First-principles data

Crystal & Case & Method & Remark & Highest filled level relative to the polar Pca21 phase's (aligned at the anions) [eV] & Lowest empty level relative to the polar Pca21 phase's (aligned at the anions) [eV] \\
\hline
tetragonal (P42/nmc) ZrO2 co-doped with Ga on 3.12% and Sc on 3.12% of the cation sites, with compensating vacancies on 1.56% of the O sites & fully relaxed, single Zr30GaScO63 SQS & HSE06 on r2SCAN+rVV10 geometries & not checked against measurements & -0.14 & 0.43 \\
Hf0.5Zr0.5O2 in the orthorhombic Pbcn structure with 6.25% Te substitution on the cation sublattice & fully relaxed, single Hf15Zr15Te2O64 SQS & HSE06 on r2SCAN+rVV10 geometries & not checked against measurements & 0.22 & 0.02 \\
antipolar o-ZrO2 (Pbca) containing 3.12% La and 3.12% Al on a cation basis plus compensating V_O on 1.56% of the O sublattice & fully relaxed, single Zr30LaAlO63 SQS & HSE06 on r2SCAN+rVV10 geometries & not checked against measurements & -0.05 & 0.14 \\
ZrO2:Y,F (P21/c monoclinic) with 12.5% cation-site Y and 6.25% anion-site F & fully relaxed, single Zr28Y4O60F4 SQS & HSE06 on r2SCAN+rVV10 geometries & not checked against measurements & -0.02 & -0.16 \\